Calculations on P substituting for C (next to 6 Nb) in Nb3WAl2C2 (P3m1) (1 in 8) with PET-OMat-S (machine-learned potential) yield a substitution energy of 1.41 eV.

With r2SCAN, we obtain for a neutral P-on-Pt antisite defect (11-fold site) in Pt₅CdP (P4/mmm, no. 123) (28-atom cell, from the pure elements) a formation energy of 1.03 eV.